Calculations on the gas-phase reaction SiMe3(NHSiMe3) → SiMe3 + NHSiMe3 with a collision-limit estimate on CCSD(T)//PBE0-D3(BJ) (remark: not checked against measurements) yield a log10 of the upper-bound first-order rate constant (s⁻¹) in the high-pressure limit at 200 °C of -33.1, a log10 of the upper-bound first-order rate constant (s⁻¹) in the high-pressure limit at 300 °C of -23.8 and a log10 of the upper-bound first-order rate constant (s⁻¹) in the high-pressure limit at 400 °C of -17.3.